Task: estimate the PBEsol result for a substitutional Sn impurity at the Ga site (10-fold site) in Ga3Cu2Sc3 (space group Cmcm, #63) (substituted fraction x = 1/18).
Answer: substitution energy 0.2 eV

Q: What does HSE06 give for a substitutional Zr impurity at the Te site (site 1 of 3) in monoclinic As2Te3 (substituted fraction x = 1/18) (remark: doubtful: it includes the strain energy of another functional's geometry)?
A: The substitution energy is 0.0 eV.

Task: estimate the r2SCAN result for a substitutional Mn impurity at the Hf site in Nb3Ta3Hf2C8 (space group C2/m, #12) (substituted fraction x = 1/4).
Answer: substitution energy 3.4 eV

Task: estimate the HSE06 result for Cu substituting for Ag in Ca4AuAg2 (space group R-3m) (1 in 8).
Answer: substitution energy 0.5 eV

Q: What does r2SCAN give for a substitutional Lu impurity at the Sr site in BiAuSr2O6 (space group C2/m, #12) (substituted fraction x = 1/10)?
A: The substitution energy is -1.1 eV.

Q: What does AM05 give for a substitutional Bi impurity at the Mg site (6-fold site) in majindeite (Mo3Mg2O8) (substituted fraction x = 1/4) (remark: doubtful: it includes the strain energy of another functional's geometry)?
A: The substitution energy is 3.9 eV.

Q: What does r2SCAN give for a substitutional P impurity at the Se site in chalcopyrite AlAgSe2 (substituted fraction x = 1/16)?
A: The substitution energy is 1.7 eV.

Q: What does PET-OMat-S (machine-learned potential) give for a substitutional Ni impurity at the Al site (11-fold site) in Al3Cu2 (space group P-3m1, #164) (substituted fraction x = 1/18)?
A: The substitution energy is -0.7 eV.